Simulation summary

| Crystal | Space group | System | Method | Surface energy σ [J/m²] |
|---|---|---|---|---|
| Sr$_2$YSbO$_6$ (10-14) | R-3 | O-terminated, with O and Sr$_2$YSbO$_2$ beneath | DFT (r2SCAN) | 1.31 |
| alpha-germanium telluride (11-20) | R3m | GeTe-terminated, with GeTe beneath | r2SCAN+rVV10 | 0.49 |
| ZrPtGe (001) | Pnma | Pt-terminated, with Ge beneath | DFT (r2SCAN) | 1.94 |
| dysprosium monoselenide (100) | Fm-3m | DySe-terminated, with DySe beneath | DFT (r2SCAN) | 0.49 |
| α-Ca(BH4)2 | Fddd | (111) surface, ending in half a plane of H over H | DFT (r2SCAN) | 0.17 |
| Sc$_3$CoC$_4$ (100) | Immm | Sc$_3$CoC$_4$-terminated, with Sc$_3$CoC$_4$ beneath | DFT (r2SCAN) | 2.26 |
| ordered Mg$_{0.5}$Cd$_{0.5}$S (001) | P-4m2 | terminated by half a plane of Cd, with S beneath | DFT (r2SCAN) | 0.69 |
| Zr$_3$Al$_4$C$_6$ (10-17) | R-3m | Al-terminated, with C and C beneath | DFT (r2SCAN) | 1.73 |